Computed values

formula; system; theory; remark; reaction energy (from the separated reactants to the adsorbed products) [eV]; reaction energy (from the separated reactants to the separated products) [eV]; desorption energy of the gaseous product [eV]
amorphous SiO2 with 4.1 OH per nm²; reaction O-H* + SiMe2(tBu)(NMe2) → O-SiMe2(tBu)* + HNMe2 (SiMe2(tBu)(NMe2) = (tert-butyl)(dimethylamino)dimethylsilane), 1.45 nm² cell; ωB97M-V//r2SCAN+rVV10; "not checked against measurements; one patch of a glass that a learned potential made; the slab has a lower form"; -1.55; -1.14; 0.41